First-principles data

Q: What does r2SCAN meta-GGA give for a Ga atom (with a share of the trapped electrons; neighbours O at 1.84, 1.84 and 1.87 Å; nearest metal Ga at 2.39 Å; 1.76 Å from the defect) at an O vacancy with one H 2.2 Å away (charge -1; as H on metal; the missing O was bonded to 2 Ga and 1 Zn; the metals nearest to the vacant site are Ga at 1.6 Å, Ga at 1.7 Å, Zn at 2.4 Å, Ga at 3.0 Å and Ga at 3.1 Å) in amorphous Ga-Zn-O with Ga:Zn = 5:1 (remark: such values missed their lab check; a learned potential made the glass; metals trap two of the electrons)?
A: The quadrupole coupling C_Q of ⁷¹Ga is -12.5 MHz and the field-gradient asymmetry η is 0.63.